We ran r2SCAN+rVV10 on Rb4Sc3USe8 (No. 166) and found that its electric field gradient (EFG) V_zz at scandium nuclei is 0.70 ×10²¹ V/m², its EFG asymmetry parameter η at the Sc site is 0.90, its magnitude of C_Q(Sc) is 3.72 MHz and its frequency of the uppermost Sc NQR line is 0.727 MHz.
We ran r2SCAN on Sr2Pt4In3 (No. 64) and found that its electric field gradient (EFG) V_zz at strontium nuclei is 3.28 ×10²¹ V/m², its EFG asymmetry parameter η at the Sr site is 0.07, its magnitude of C_Q(Sr) is 24.2 MHz and its frequency of the uppermost Sr NQR line is 4.03 MHz.
We ran r2SCAN on LaY2Si6 (No. 191) and found that its electric field gradient (EFG) V_zz at lanthanum nuclei is 2.70 ×10²¹ V/m², its EFG asymmetry parameter η at the La site is 0.00, its magnitude of C_Q(La) is 13.4 MHz, its frequency of the uppermost La NQR line is 2.88 MHz, its electric field gradient (EFG) V_zz at yttrium nuclei is -2.09 ×10²¹ V/m² and its EFG asymmetry parameter η at the Y site is 0.00.
We ran r2SCAN+rVV10 on Tl2ThBr4Cl2 (No. 12) and found that its electric field gradient (EFG) V_zz at thallium nuclei is -4.48 ×10²¹ V/m², its EFG asymmetry parameter η at the Tl site is 0.09, its electric field gradient (EFG) V_zz at thorium nuclei is -16.7 ×10²¹ V/m², its EFG asymmetry parameter η at the Th site is 0.67, its magnitude of C_Q(Th) is 1259 MHz and its frequency of the uppermost Th NQR line is 352 MHz.
When C26H30I6N4S2 (No. 2) is calculated with r2SCAN+rVV10, the electric field gradient (EFG) V_zz at sulfur nuclei is 27.2 ×10²¹ V/m², the EFG asymmetry parameter η at the S site is 0.67, the magnitude of C_Q(S) is 45.6 MHz and the frequency of the uppermost S NQR line is 24.5 MHz.
We ran r2SCAN+rVV10 on KLi2(OH)3 (No. 11) and found that its electric field gradient (EFG) V_zz at potassium nuclei is 0.70 ×10²¹ V/m², its EFG asymmetry parameter η at the K site is 0.56, its magnitude of C_Q(K) is 1.02 MHz, its frequency of the uppermost K NQR line is 0.534 MHz, its electric field gradient (EFG) V_zz at lithium nuclei is 0.103 ×10²¹ V/m² and its EFG asymmetry parameter η at the Li site is 0.94.
We ran r2SCAN on Ca3Ag3AsP2 (P-62m) and found that its electric field gradient (EFG) V_zz at arsenic nuclei is 8.83 ×10²¹ V/m², its EFG asymmetry parameter η at the As site is 0.00, its magnitude of C_Q(As) is 66.4 MHz, its frequency of the uppermost As NQR line is 33.2 MHz, its electric field gradient (EFG) V_zz at phosphorus nuclei is -5.16 ×10²¹ V/m² and its EFG asymmetry parameter η at the P site is 0.00.
We ran r2SCAN on ZrPt2Cu (No. 123) and found that its electric field gradient (EFG) V_zz at zirconium nuclei is 3.89 ×10²¹ V/m², its EFG asymmetry parameter η at the Zr site is 0.00, its magnitude of C_Q(Zr) is 16.6 MHz, its frequency of the uppermost Zr NQR line is 4.97 MHz, its electric field gradient (EFG) V_zz at copper nuclei is 5.67 ×10²¹ V/m² and its EFG asymmetry parameter η at the Cu site is 0.00.